First-principles data

When a 2D form of PbCl$_2$ is calculated with GGA-PBE, the directionally averaged hole effective mass (harmonic mean) is 1.878 m_0.
We ran r²SCAN on Al$_2$BP$_3$ (space group P3m1) and found that its directionally averaged hole effective mass (harmonic mean) is 0.414 m_0.
When AlB$_5$N$_3$P$_3$ (space group Cm) (biaxial ε$_∥$ = -0.8%, (001) plane) is calculated with GFN1-xTB (tight binding) (remark: doubtful), the directionally averaged hole effective mass (harmonic mean) is 0.498 m_0.
When B$_2$AlAsSb$_2$ (space group P3m1) is calculated with r²SCAN, the directionally averaged hole effective mass (harmonic mean) is 0.224 m_0, the Hill-averaged shear modulus G$_H$ is 67.31 GPa, the E$_{VRH}$ is 161.6 GPa, the elastic stiffness coefficient c$_{11}$ is 188.9 GPa and the elastic stiffness coefficient c$_{12}$ is 40.84 GPa.
We ran GLLB-SC on ordered Ga$_{0.5}$Al$_{0.5}$As$_{0.5}$P$_{0.5}$ (space group Pm) and found that its directionally averaged hole effective mass (harmonic mean) is 0.260 m_0.
When Ta$_3$SbO$_{10}$ (space group Pmm2) is calculated with PBE+U, the directionally averaged hole effective mass (harmonic mean) is 1.832 m_0.
We ran TPSS on ordered Hf$_{0.5}$Zr$_{0.5}$O$_2$ (space group I4$_1$/a) (biaxial ε$_∥$ = +1%, (001) plane) (remark: doubtful) and found that its directionally averaged hole effective mass (harmonic mean) is 1.484 m_0.
When Mo3WS8 (space group P-6m2) is calculated with PBE+D3(BJ), the directionally averaged hole effective mass (harmonic mean) is 0.722 m_0.